DFT results

the reaction Al(C2H5)2* + RhCl(PF3)2* → Al(C2H5)2Cl* + Rh(PF3)2* on Al/Rh-terminated RhAl(110) by RPBE//rev-vdW-DF2 (remark: this method puts whole depositions too far uphill) -> reaction energy E_rxn, non-interacting separate adsorbates -0.93 eV
step in which adsorbed MoO2Cl2 and adsorbed SiCl3 react to give adsorbed MoO2Cl and adsorbed SiCl4 on Si-terminated tetragonal MoSi2(112) by optB88-vdW//rev-vdW-DF2 (remark: this method puts whole depositions too far uphill; the surface itself rearranges) -> reaction energy E_rxn, non-interacting separate adsorbates 0.47 eV
*AlHCl → *AlH + *Cl over Cu(111) by optB88-vdW//rev-vdW-DF2 (remark: this method puts whole depositions too far uphill) -> reaction energy E_rxn, non-interacting separate adsorbates 0.39 eV
clean Mo(110), reaction MoO2Cl2 → MoO2Cl* + Cl* at a full inhibitor layer of methoxytrimethylsilane (bound by SiMe3(OMe) → SiC4H11O* + ½ H2; 2.6 per nm²), 1.54 nm² cell by rev-vdW-DF2//r2SCAN+rVV10 (remark: not checked against measurements) -> ΔE_r for forming the adsorbed products from the non-interacting reactants -4.42 eV
*CF3CO → *CF2CO + *F over Ir(211) by optB88-vdW//rev-vdW-DF2 (remark: not checked against measurements) -> reaction energy E_rxn, non-interacting separate adsorbates -0.12 eV
clean W(110), reaction HfCl4 → HfCl3* + Cl* at a full inhibitor layer of 1,3-dimethylimidazol-2-ylidene (bound by IMe → C5H7N2* + ½ H2; 3.4 per nm²), 1.48 nm² cell by rev-vdW-DF2//r2SCAN+rVV10 (remark: not checked against measurements; the inhibitors move aside, over an unknown barrier) -> ΔE_r for forming the adsorbed products from the non-interacting reactants -0.23 eV
amorphous TiO2 surface with an OH density of 4.1 nm⁻², reaction [C4H9S]* + Ru(tmm)(CO)3 → [C4H9S]Ru(tmm)(CO)2* + CO (Ru(tmm)(CO)3 = tricarbonyl(trimethylenemethane)ruthenium) at a full inhibitor layer of butanethiol (bound by BuSH + OH* → C4H9S* + H2O; 2.7 per nm²), 1.46 nm² cell by HSE06-D3(BJ)//r2SCAN+rVV10 (remark: not checked against measurements; one patch of a glass that a learned potential made) -> ΔE_r for forming the adsorbed products from the non-interacting reactants 0.35 eV, overall reaction energy, separated reactants to separated products 0.20 eV
the reaction CHNH* → CNH* + H* on Ru/Si-terminated CsCl-type RuSi(110) by RPBE//rev-vdW-DF2 (remark: not checked against measurements) -> reaction energy E_rxn, non-interacting separate adsorbates 0.03 eV
otherwise clean Si(001)-2×1 with one P atom occupying the closest equivalent top site that is not bonded to the site, reaction SiH2* → SiH* + H* (decomposition of an adsorbed fragment; the group's H moves to a surface Si atom that is bonded to its site) bridging neighbouring atoms of two dimers in one row (Si and Si), 2.36 nm² cell by RPBE//r2SCAN+rVV10 (remark: not checked against measurements; a structure isn't fully relaxed) -> reaction energy 0.11 eV
a-SiO2 surface covered with fluorine at 4.1 atoms/nm², reaction RuO4 → RuO4* (with its Ru=O added across a bond of the surface's Si, which opens), 1.45 nm² cell by rev-vdW-DF2//r2SCAN+rVV10 (remark: not checked against measurements; one patch of a glass that a learned potential made; the product is barely a minimum; the slab has a lower form) -> ΔE_r for forming the adsorbed products from the non-interacting reactants 0.61 eV
amorphous Ta2O5 surface with an OH density of 4.7 nm⁻², reaction [C5H7O2]* + MoCl5 → Cl* + [C5H7O2]MoCl4* at a full inhibitor layer of acetylacetone (enol) (bound by Hacac + OH* → C5H7O2* + H2O; 3.1 per nm²), 1.27 nm² cell by r2SCAN+rVV10 (remark: not checked against measurements; in the adsorbed product the ligand only bridges to the surface; one patch of a glass that a learned potential made; the slab has a lower form) -> ΔE_r for forming the adsorbed products from the non-interacting reactants -0.57 eV
amorphous Si3N4 with 4.3×10¹⁴ cm⁻² NH2 and 4.3×10¹⁴ cm⁻² NH, reaction N-H* + Hf(NMe2)4 → N-Hf(NMe2)3* + HNMe2 (Hf(NMe2)4 = tetrakis(dimethylamido)hafnium) at a full inhibitor layer of HCOOH (bound by HCOOH + NH2* → CHO2* + NH3; 4.3 per nm²), 1.16 nm² cell by r2SCAN+rVV10 (remark: not checked against measurements; its edge-sharing tetrahedra may be unusually reactive; one patch of a glass that a learned potential made; the slab has a lower form) -> ΔE_r for forming the adsorbed products from the non-interacting reactants -1.25 eV
cyclo[CH(SiH2)CHCHCHCH]* → Cp(ads) + SiH2* on the Co/Si-terminated (100) surface of CoSi by rev-vdW-DF2 (remark: not checked against measurements) -> reaction energy E_rxn, non-interacting separate adsorbates 0.46 eV
the reaction Al(CH2CHCH2)(N(CH3)2)2* → Al(N(CH3)2)2* + CH2CHCH2* on Al/Ir-terminated IrAl(110) by rev-vdW-DF2 (remark: this method puts whole depositions too far uphill) -> reaction energy E_rxn, non-interacting separate adsorbates -0.69 eV
H2O* → OH* + H* on Ru(10-15) precovered with 8.9 O/nm², 1.35 nm² cell by rev-vdW-DF2 (remark: not checked against measurements; the layer rearranges into a higher form than its reference, and a lower one may exist; the search may have missed a lower arrangement of the layer) -> reaction energy E_rxn, non-interacting separate adsorbates 0.49 eV
reaction Ti(N(CH3)2)2Cl2* + H* → Ti(N(CH3)2)Cl2* + HN(CH3)2* on Si-terminated C54-TiSi2(111) by optB88-vdW//rev-vdW-DF2 (remark: this method puts whole depositions too far uphill) -> reaction energy E_rxn, non-interacting separate adsorbates 0.24 eV